## Pd5AuIn3 intermetallic [P63/mcm], 2.5 GPa
r²SCAN results
V/N: 16.7 Å³ per atom

## Sr3Ge2O7 [I4/mmm]
HSE results
calculated band gap Eg: 3.42 eV

## In5N2Sb3 [Imm2]
GGA-PBEsol results
mean density of states in a window of roughly ±0.2 eV centred on EF: 0.252 states/eV per atom

## TiZrVTe6 (titanium zirconium vanadium telluride) [Cm], constrained to the HfZrVTe6 lattice
PBEsol+DMFT results
largest persistent d-electron local moment in the paramagnet: 1.871 Bohr magnetons
highest instantaneous on-site magnetic moment of the d electrons: 2.445 Bohr magnetons
effective mass enhancement: 2.619